Task: estimate the HSE06 hybrid DFT result for VSnO2 (R-3m).
Answer: density of electronic states g(E) within roughly 0.2 eV on either side of the Fermi level 0.107 states/eV per atom, spin polarisation in the vicinity of the Fermi level 8.66 % and maximum local spin moment 1.694 Bohr magnetons

Q: What does HSE06 hybrid DFT give for ordered Nb<sub>0.5</sub>Ta<sub>0.5</sub>WSi (No. 42) (at the lattice parameters of HfTaW<sub>2</sub>Si<sub>2</sub>)?
A: The density of electronic states g(E) within roughly 0.2 eV on either side of the Fermi level is 0.560 states/eV per atom.

Task: estimate the rSCAN result for O1 Ta1 (No. 129).
Answer: density of electronic states g(E) within roughly 0.2 eV on either side of the Fermi level 0.627 states/eV per atom and mean carrier speed at the Fermi energy 4.030 10⁵ m/s

Task: estimate the r2SCAN meta-GGA result for Zr3C2 (P-3m1) (-0.75% biaxial strain in the (11-20) plane).
Answer: density of electronic states g(E) within roughly 0.2 eV on either side of the Fermi level 0.489 states/eV per atom, strain energy per atom 1.695 meV per atom and direction-averaged in-plane stress σ<sub>ip</sub> (positive for tension) -2.350 GPa

Task: estimate the WC result for CaLaAuCu (Amm2).
Answer: density of electronic states g(E) within roughly 0.2 eV on either side of the Fermi level 0.745 states/eV per atom and mean carrier speed at the Fermi energy 3.884 10⁵ m/s

Task: estimate the SCAN result for ordered TaW<sub>0.5</sub>Mo<sub>0.5</sub>C<sub>2</sub> (No. 156).
Answer: density of electronic states g(E) within roughly 0.2 eV on either side of the Fermi level 0.584 states/eV per atom

Task: estimate the r²SCAN+SOC result for Hf1 N4 Nb2 V1 (No. 156).
Answer: density of electronic states g(E) within roughly 0.2 eV on either side of the Fermi level 0.233 states/eV per atom

Task: estimate the BEEF-vdW result for Ba1 Sb2 Sn1 Zn1 (No. 36) (3 GPa).
Answer: density of electronic states g(E) within roughly 0.2 eV on either side of the Fermi level 0.205 states/eV per atom

Task: estimate the GAM result for N4 Nb1 V3 (No. 25).
Answer: density of electronic states g(E) within roughly 0.2 eV on either side of the Fermi level 0.143 states/eV per atom

Task: estimate the HSE12s result for Pd2Au (Immm).
Answer: density of electronic states g(E) within roughly 0.2 eV on either side of the Fermi level 0.849 states/eV per atom and mean carrier speed at the Fermi energy 3.824 10⁵ m/s

Q: What does HSE06 hybrid DFT give for Cu2 Ni1 Sr1 (No. 160)?
A: The density of electronic states g(E) within roughly 0.2 eV on either side of the Fermi level is 0.340 states/eV per atom and the mean carrier speed at the Fermi energy is 7.153 10⁵ m/s.

Q: What does r²SCAN+SOC give for Bi2 Cs1 In5 (No. 156) (at the lattice parameters of CsNa<sub>5</sub>Bi<sub>2</sub>)?
A: The density of electronic states g(E) within roughly 0.2 eV on either side of the Fermi level is 0.603 states/eV per atom.

Q: What does rev-vdW-DF2 give for ordered In<sub>0.75</sub>Ga<sub>0.25</sub>P<sub>0.5</sub>Sb<sub>0.5</sub> (No. 160) (+3.6% (0001) biaxial strain, out-of-plane dimension fixed)?
A: The density of electronic states g(E) within roughly 0.2 eV on either side of the Fermi level is 0.058 states/eV per atom, the strain energy per atom is 25.82 meV per atom and the direction-averaged in-plane stress σ<sub>ip</sub> (positive for tension) is 3.503 GPa.

Q: What does DFT (PBEsol) give for Ag1 Hf1 Sb1 (No. 129)?
A: The density of electronic states g(E) within roughly 0.2 eV on either side of the Fermi level is 0.755 states/eV per atom, the modulus of rigidity (Hill average) is 16.68 GPa, the polycrystalline Young's modulus (Hill) is 46.76 GPa, the C11 is 103.6 GPa, the C12 is 45.23 GPa and the C13 is 70.94 GPa.

Q: What does r2SCAN meta-GGA give for Mg2Pd2Al (Immm) (+0.5% uniaxial strain along [001])?
A: The density of electronic states g(E) within roughly 0.2 eV on either side of the Fermi level is 0.361 states/eV per atom, the strain energy per atom is 0.081 meV per atom and the stress along the uniaxial loading direction (positive for tension) is 0.388 GPa.

Q: What does r2SCAN meta-GGA give for PbSi4GeC4 (Cm)?
A: The density of electronic states g(E) within roughly 0.2 eV on either side of the Fermi level is 0.124 states/eV per atom.